Computed values

NbH2/AlGaN2 (000-1) stack
functional: r²SCAN with HSE06 band edges
remark: this method failed its lab check
Φ_Bn: 2.38 eV
Φ_Bp: 1.80 eV

YGa2/BeTe (001) stack
functional: r²SCAN with HSE06 band edges
remark: this method failed its lab check
Φ_Bn: 1.74 eV
Φ_Bp: 0.67 eV

orthorhombic YGe (010)/hexagonal Si3N4 (10-10) interface
functional: r²SCAN+rVV10
remark: this method failed a lab check: work of separation
work of separation: 2.46 J m⁻²

Sb2Te3/ZrNCl van der Waals heterostructure
functional: r²SCAN+rVV10 with HSE06 band edges
remark: this method failed a lab check: barrier for holes
band offset VBM(bottom layer) − VBM(top layer): -2.233 eV

a-HfO2/crystalline TaV interface, with 4.5 O/nm² at the interface
functional: r²SCAN
remark: a learned potential made the glass; this method failed its lab check
effective work function: 3.877 eV

P63/mmc MoS2(0001) on F-43m GaN(111)A
functional: r²SCAN+rVV10
work of separation: 0.61 J m⁻²
closest atomic contact across the interface: 1.59 angstrom
interface dipole: 0.04 eV

MoSe2/WSeTe van der Waals heterostructure
functional: r²SCAN+rVV10
areal binding energy: 17.80 meV/Å^2
interlayer separation: 3.726 angstrom
interface dipole: 0.124 eV

YSi/Ge (111) stack
functional: r²SCAN
γ_int: 0.24 J m⁻²

YRh/ZnO (000-1) stack
functional: r²SCAN
γ_int: -3.05 J m⁻²

ZrPt3/AlGaN2 (10-10) stack
functional: r²SCAN
γ_int: 1.55 J m⁻²

tetragonal RuIn3 (101) grown on monoclinic ZrS3 (001)
functional: r²SCAN+rVV10 with HSE06 band edges
band offset VBM(film) − VBM(substrate): 1.39 eV
band offset CBM(film) − CBM(substrate): -0.02 eV

a-Al2O3/crystalline MoScN2 interface, with 2 O/nm² at the interface
functional: r²SCAN with HSE06 band edges
remark: a learned potential made the glass; doubtful
Φ_Bp: 3.451 eV